DFT results

TiWMoMn (space group F4̄3m, no. 216) | DFT-r2SCAN | ε2^inter(3 eV) 26 | ε2^inter(5 eV) 18
PtAu₂In₂Bi₂ (space group C2/m, no. 12) | r2SCAN+rVV10 | ε2^inter(0.5 eV) 60 | ε2^inter(0.75 eV) 66 | ε2^inter(1 eV) 48 | ε2^inter(1.25 eV) 41 | ε2^inter(1.5 eV) 40 | ε2^inter(2 eV) 28
Rb2Mo9S11 (space group R-3c) | DFT-r2SCAN | ε2^inter(0.5 eV) 9.7 | ε2^inter(0.75 eV) 6.4 | ε2^inter(1 eV) 4.7 | ε2^inter(1.25 eV) 5.7 | ε2^inter(1.5 eV) 3.6 | ε2^inter(2 eV) 6.3
Mn₂NiPd₅ (space group I4/mmm, no. 139) | DFT-r2SCAN | ε2^inter(0.5 eV) 35 | ε2^inter(0.75 eV) 31 | ε2^inter(1 eV) 24 | ε2^inter(1.25 eV) 22 | ε2^inter(1.5 eV) 21 | ε2^inter(2 eV) 21
AuIr5S8 (space group F-43m) | DFT-r2SCAN | ε2^inter(3 eV) 13 | ε2^inter(5 eV) 8.6
LaMg₃Pd₂ (space group P6/mmm, no. 191) | DFT-r2SCAN | ε2^inter(0.5 eV) 129 | ε2^inter(0.75 eV) 60 | ε2^inter(1 eV) 36 | ε2^inter(1.25 eV) 26 | ε2^inter(1.5 eV) 18 | ε2^inter(2 eV) 10
AuSn₃Sb₂ (space group Immm, no. 71) | r2SCAN+rVV10 | ε2^inter(3 eV) 9.8 | ε2^inter(5 eV) 3.6
Hf₅ZrZn₄ (space group P4/mmm, no. 123) | DFT-r2SCAN | ε2^inter(0.5 eV) 42 | ε2^inter(0.75 eV) 42 | ε2^inter(1 eV) 40 | ε2^inter(1.25 eV) 26 | ε2^inter(1.5 eV) 25 | ε2^inter(2 eV) 25
TiMnSi (space group P6̄2m, no. 189) | DFT-r2SCAN | ε2^inter(0.5 eV) 47 | ε2^inter(0.75 eV) 40 | ε2^inter(1 eV) 31 | ε2^inter(1.25 eV) 28 | ε2^inter(1.5 eV) 29 | ε2^inter(2 eV) 21
Sc₂Ni₂Ag (space group P4/mbm, no. 127) | DFT-r2SCAN | ε2^inter(3 eV) 13 | ε2^inter(5 eV) 7.2
MgRh₂In (space group P4/mmm, no. 123) | DFT-r2SCAN | ε2^inter(3 eV) 9.4 | ε2^inter(5 eV) 6.5
CaPt4Tl (space group F-43m) | DFT-r2SCAN | ε2^inter(0.5 eV) 46 | ε2^inter(0.75 eV) 79 | ε2^inter(1 eV) 24 | ε2^inter(1.25 eV) 19 | ε2^inter(1.5 eV) 27 | ε2^inter(2 eV) 31
ZrNb₂Ru (space group Immm, no. 71) | DFT-r2SCAN | ε2^inter(3 eV) 23 | ε2^inter(5 eV) 15
LuAuIn (space group P6̄2m, no. 189) | DFT-r2SCAN | ε2^inter(3 eV) 17 | ε2^inter(5 eV) 5.3
BaMg₄In₂ (space group R3̄m, no. 166) | DFT-r2SCAN | ε2^inter(0.5 eV) 29 | ε2^inter(0.75 eV) 26 | ε2^inter(1 eV) 22 | ε2^inter(1.25 eV) 21 | ε2^inter(1.5 eV) 35 | ε2^inter(2 eV) 28
Sc4MgRh3 (space group P4/mmm) | DFT-r2SCAN | ε2^inter(0.5 eV) 77 | ε2^inter(0.75 eV) 46 | ε2^inter(1 eV) 27 | ε2^inter(1.25 eV) 19 | ε2^inter(1.5 eV) 14 | ε2^inter(2 eV) 8.7